DFT results

r2SCAN meta-GGA run on SrMg₄AsP₇ in P1, #1 finished: mean distance from Mg to its 6 nearest neighbours = 2.805 Å